First-principles data

Within DFT (r2SCAN), barium dititanate (BaTi<sub>2</sub>O<sub>5</sub>) in C2, #5 ((100) plane strained biaxially by -3.6%) is found to have an electron effective mass m* of 0.99 m_0.
Within GFN1-xTB (tight binding), CuAg<sub>3</sub>I<sub>4</sub> in R-3m, #166 is found to have an electron effective mass m* of 0.26 m_0.
A sheet of Sn3ZnO4 was studied in DFT (PBEsol), where its electron effective mass m* equals 0.68 m_0.
A sheet of WSeS was studied in LAK, where its electron effective mass m* equals 0.32 m_0.
Within vdW-DF-cx, SnSiO<sub>4</sub> in P2, #3 ((100) plane strained biaxially by -2.4%) is found to have an electron effective mass m* of 0.44 m_0.
Within DFT (PBEsol), Zn<sub>2</sub>Mg<sub>2</sub>S<sub>3</sub>Se in P3m1, #156 ((10-10) plane strained biaxially by +1.6%) is found to have an electron effective mass m* of 0.19 m_0.
Within DFT (PBEsol), Pb<sub>2</sub>SbPO<sub>6</sub> in Pmm2, #25 is found to have an electron effective mass m* of 0.36 m_0.
Within GLLB-SC, a freestanding sheet of ZrHfS<sub>4</sub> (+1% in-plane uniaxial strain perpendicular to the shortest lattice vector) (remark: doubtful) is found to have an electron effective mass m* of 0.48 m_0.
SnCu<sub>3</sub>CdSiO<sub>8</sub> in R3m, #160 (-3% biaxial (0001) strain at constant perpendicular cell length) was studied in DFT (PBEsol) (remark: doubtful: the gap is so narrow that the bands may be inverted), where its electron effective mass m* equals 1.65 m_0.
chalcopyrite magnesium silicon arsenide was studied in DFT (r2SCAN), where its electron effective mass m* equals 0.35 m_0.
Within mBJ, AlIn<sub>3</sub>N<sub>4</sub> in Pm, #6 (uniaxial strain ∥ [100]: +2%, transverse dimensions constant) is found to have an electron effective mass m* of 0.16 m_0.
Within DFT (PBE), V<sub>2</sub>NbTaO<sub>10</sub> in Pm, #6 (uniaxial strain ∥ [010]: +2%, transverse dimensions constant) is found to have an electron effective mass m* of 2.51 m_0.
Within DFT (PBEsol), tetragonal ordered Ba₀.₅Ca₀.₅SnO₃ in P4/mmm is found to have an electron effective mass m* of 0.20 m_0.
Within WC, Co<sub>2</sub>CaS<sub>4</sub> in Fd-3m, #227 is found to have an electron effective mass m* of 0.58 m_0.
Within DFT (r2SCAN), Sn3SSeTe in P3m1 (remark: doubtful: the gap is so narrow that the bands may be inverted) is found to have an electron effective mass m* of 0.15 m_0.
Within r²SCAN+D3(BJ)-ATM, As<sub>4</sub>O<sub>3</sub>S<sub>3</sub> in C2, #5 is found to have an electron effective mass m* of 0.59 m_0.
Within DFT (r2SCAN), AlInP<sub>2</sub> in R3m, #160 (+2% biaxial (0001) strain at constant perpendicular cell length) is found to have an electron effective mass m* of 0.13 m_0.
Within DFT (PBE), PbCdO<sub>2</sub> in P4mm, #99 (remark: doubtful) is found to have an electron effective mass m* of 0.72 m_0.
molybdenum sulfide selenide (MoSeS) in C2/m, #12 was studied in r²SCAN+D3(BJ) (remark: doubtful), where its electron effective mass m* equals 0.61 m_0.
Within DFT (PBE), AlScCu<sub>2</sub>O<sub>4</sub> in P-3m1, #164 is found to have an electron effective mass m* of 0.58 m_0.
Within DFT (r2SCAN), ZnSiP2 in I-42d (on the lattice of ZnGeP2) (remark: doubtful) is found to have an electron effective mass m* of 0.33 m_0. Experimentally, unstrained ZnSiP2 (I-42d) has an electron mass of 0.11 m_e.
Within DFT (r2SCAN), Mg<sub>3</sub>Cd<sub>2</sub>S<sub>3</sub>Se<sub>2</sub> in R3m, #160 is found to have an electron effective mass m* of 0.21 m_0.
Pb5ZnS4Se2 in C2/m was studied in DFT (PBE) (remark: doubtful), where its electron effective mass m* equals 0.36 m_0.
tungsten trioxide (WO<sub>3</sub>) in P4/nmm, #129 (uniaxial strain ∥ [001]: +2.25%, transverse dimensions constant) was studied in DFT (PBEsol) (remark: doubtful), where its electron effective mass m* equals 0.24 m_0. When unstrained WO3 (P21/c) is measured, the electron mass is 0.9 m_e (298 K, approximate value).